Simulation summary

According to r2SCAN+rVV10, triclinic Be₂B₃C₂N₇ [P1, no. 1] has an indirect exciton binding energy including ionic screening of 0.2881 eV, a binding energy of the lowest excitonic state corrected for screening by lattice polarisation of 0.2881 eV, a radius a_X of the lowest-lying exciton (lattice polarisation included) of 4.2 Å, a relative drop in exciton E_b due to ionic polarisation (lowest state, direct or indirect) of 33 % and an upper phonon energy cutoff capturing nine-tenths of the lattice contribution to screening of 199 meV. According to r2SCAN+D3, monoclinic SbOCl₂ [Cm, no. 8] has an indirect exciton binding energy including ionic screening of 0.0497 eV, a binding energy of the lowest excitonic state corrected for screening by lattice polarisation of 0.0497 eV, a radius a_X of the lowest-lying exciton (lattice polarisation included) of 9.0 Å, a relative drop in exciton E_b due to ionic polarisation (lowest state, direct or indirect) of 71 % and an upper phonon energy cutoff capturing nine-tenths of the lattice contribution to screening of 40 meV.